Calculated properties

Compound & Space group & Theory & Result \\
\hline
Cs2PbC14Bi6 & #1 & r2SCAN+rVV10 & E_form -0.04 eV/atom \\
VTaBeBi2O9 & #8 & HSE06 hybrid DFT & computed lowest direct bandgap 2.58 eV; computed E_g^SOC 2.44 eV \\